First-principles data

α-cristobalite SiO2(101) with 4.9 single silanols per nm², reaction Mg-O-H* + GaMe3 → Mg-O-GaMe2* + CH4 (next cycle's ligand exchange; following O-H* + MgCp2 → O-Mg(C5H5)* + CpH and then O-Mg(C5H5)* + H2O → O-Mg(OH)* + CpH; the grafted Mg is bonded to two O and one OH of the surface), 1.63 nm² cell
functional: HSE06-D3(BJ)//r²SCAN+rVV10
remark: the starting surface has a lower form
calculated HOMO–LUMO gap of the thin slab before reaction (including surface states): 6.67 eV
vacuum-referenced highest occupied level of the unreacted slab: -8.13 eV
vacuum-aligned lowest empty level of the slab before the surface reaction: -1.46 eV
calculated E_gap (thin slab, incl. surface states, TS): 5.17 eV
calculated electronic gap of the thin slab model with its surface states following the reaction and release of any volatile product: 5.56 eV
slab HOMO energy vs. vacuum after reaction (any gas-phase product removed): -6.97 eV

Si(100)-(2×1), with one H on each dimer atom, reaction Si-H* + La(iPrCp)3 → Si-La(iPrCp)2* + iPrCpH (ligand exchange on a hydrogen-ended surface), 1.18 nm² cell
functional: HSE06-D3(BJ)//r²SCAN+rVV10
remark: its k-points omit Γ, so the gap may be too wide
calculated HOMO–LUMO gap of the thin slab before reaction (including surface states): 2.12 eV
vacuum-referenced highest occupied level of the unreacted slab: -5.50 eV
vacuum-aligned lowest empty level of the slab before the surface reaction: -3.38 eV
calculated electronic gap of the thin slab model with its surface states following the reaction and release of any volatile product: 2.01 eV
slab HOMO energy vs. vacuum after reaction (any gas-phase product removed): -4.72 eV
lowest unoccupied energy level of the product slab with respect to vacuum, without any gaseous by-product: -2.71 eV